{"formula": "Bi2Ge3S6", "sg": "C2/m", "xc": "r2SCAN+SOC", "remark": "The undoped crystal's own electrons and holes change the coefficient by 10 μV/K or more up to 10¹⁸ per cm³ at 300 K, up to 10¹⁹ at 600 K and up to 10²⁰ at 900 K, and the second set's often at heavier doping and lower temperature too. Those values, of which some even have their sign reversed, hang on the gap, and on giving electrons and holes the same relaxation time. r2SCAN usually makes a gap too narrow. HSE06 gives these bands a gap of 0.38 eV", "undoped carriers of each sign (300 K) [per cm³]": 2.9e+17, "undoped carriers of each sign (600 K) [per cm³]": 5.7e+18, "undoped carriers of each sign (900 K) [per cm³]": 2.5e+19}
{"formula": "laffittite (AgHgAsS3)", "xc": "r²SCAN", "remark": "signs depend on the cell's orientation", "piezoelectric stress coefficient (e11) [C/m²]": 0.15, "piezoelectric stress coefficient (e12) [C/m²]": 0.07, "piezoelectric stress coefficient (e13) [C/m²]": 0.06, "piezoelectric stress coefficient (e15) [C/m²]": 0.14, "piezoelectric stress coefficient (e24) [C/m²]": 0.07, "piezoelectric stress coefficient (e26) [C/m²]": 0.06}
{"formula": "LaRu2Si2", "sg": "I4/mmm", "xc": "r²SCAN", "phonon energy below which half of the resistivity at 77 K lies [meV]": 14}
{"formula": "RbBiS2", "sg": "R-3m", "xc": "HSE06+SOC", "undoped conductivity over relaxation time (900 K) [×10¹⁸ per Ω m s]": 0.0021}
{"formula": "MnGeSe3", "sg": "R-3", "xc": "r2SCAN+rVV10", "remark": "without LO-TO splitting", "highest zone-center phonon [cm⁻¹]": 304}
{"formula": "Sb10Se3", "sg": "R-3m", "xc": "r2SCAN+rVV10", "rms displacement along one axis at 0 K (Sb) [Å]": 0.043, "rms displacement along one axis at 0 K (Se) [Å]": 0.048}
{"formula": "BaSrGeO4", "sg": "P212121", "xc": "r²SCAN", "electron Frohlich coupling": 2.68, "electron polaron binding [meV]": 125, "electron polaron mass [m_e]": 0.70, "hole Frohlich coupling": 9.97, "mean longitudinal polar phonon [meV]": 45}
{"formula": "TlC4O2F2", "sg": "P-1", "case": "electrons", "xc": "HSE06+SOC", "Seebeck coefficient at 300 K (doping 1e+18 per cm³) [μV/K]": -507, "Seebeck coefficient at 300 K (doping 1e+19 per cm³) [μV/K]": -311, "Seebeck coefficient at 300 K (doping 1e+20 per cm³) [μV/K]": -134, "Seebeck coefficient at 300 K (doping 1e+21 per cm³) [μV/K]": -25}
{"formula": "CaMnTi(PO4)3", "sg": "Cc", "xc": "r2SCAN+U", "rms displacement along one axis at 0 K (Ca) [Å]": 0.054, "rms displacement along one axis at 0 K (Mn) [Å]": 0.039, "rms displacement along one axis at 0 K (Ti) [Å]": 0.039, "rms displacement along one axis at 0 K (P) [Å]": 0.040, "rms displacement along one axis at 0 K (O) [Å]": 0.063}
{"formula": "SrCa8As6", "sg": "R-3", "xc": "r2SCAN+rVV10", "rms displacement at 298 K (Sr, c) [Å]": 0.103, "rms displacement at 298 K (Sr, perpendicular to c) [Å]": 0.115, "rms displacement at 298 K (Ca, c) [Å]": 0.128, "rms displacement at 298 K (Ca, perpendicular to c) [Å]": 0.111, "rms displacement at 298 K (As, c) [Å]": 0.117, "rms displacement at 298 K (As, perpendicular to c) [Å]": 0.100}
{"formula": "Pt5PbSi", "sg": "P4/mmm", "xc": "PBEsol+SOC", "resistivity at 300 K (a) [μΩ cm]": 38, "resistivity at 300 K (c) [μΩ cm]": 25}
{"formula": "InCrF4", "sg": "C2/c", "xc": "r2SCAN+U", "mean on site force constant (In) [N/m]": 39, "mean on site force constant (Cr) [N/m]": 420, "mean on site force constant (F) [N/m]": 120}